Calculated properties

Compound	Functional	Remark	Electron Schottky barrier [eV]	Hole Schottky barrier [eV]
film of YGe(010) [Cmcm] on CuAlO2(01-12) [R-3m]	r2SCAN+rVV10 with HSE06 band edges	this method failed a lab check: a barrier's change between two metals on one substrate	1.11	2.39
Fm-3m Cu(100) on Fm-3m MgSe(100)	r2SCAN+rVV10 with HSE06 band edges	this method failed a lab check: a barrier's change between two metals on one substrate	0.49	2.05
Im-3m Fe(110) on Pnma LaCrO3(100)	r2SCAN+rVV10 with HSE06 band edges	this method failed a lab check: a barrier's change between two metals on one substrate	1.70	2.71
Nb2CS2/1L-GeS junction	r2SCAN+rVV10 with HSE06 band edges	this method failed a lab check: a barrier's change between two contacts, against spectra	2.129	0.271
film of NbO(100) [Pm-3m] on Li2AgSb(100) [F-43m]	r2SCAN+rVV10 with HSE06 band edges	this method failed a lab check: a barrier's change between two metals on one substrate	0.98	-0.31
film of Hf(10-10) [P63/mmc] on LuNbO4(010) [C2/c]	r2SCAN+rVV10 with HSE06 band edges	this method failed a lab check: a barrier's change between two metals on one substrate	0.63	4.57
6H-SiC(0001)/ZrZn interface	r2SCAN with HSE06 band edges	this method failed its lab check	0.98	1.93
AlGaN2(000-1)/MoIr3 interface	r2SCAN with HSE06 band edges	this method failed its lab check	1.78	2.40